Computed values

r2SCAN gives the (20-21) surface of CaNd3Sc4Te8 in P63mc an E_surf of 0.69 J m-2.